Calculated properties

TiW (No. 123) was studied in r2SCAN+rVV10, where its electronic DOS in a window of about ±0.4 eV centered on the Fermi energy equals 1.472 states/eV per atom.
MgAg2SiOSe3 (No. 8) was studied in DFT-PBEsol, where its formation enthalpy equals -0.8 eV/atom.
Within DFT-PBEsol, Pb2Ge3C (No. 8) is found to have an atomic volume of 24 Å³/atom.
Within MACE-MPA-0 (machine-learned potential), LaSnO (P4/nmm) is found to have a bulk modulus B of 64 GPa.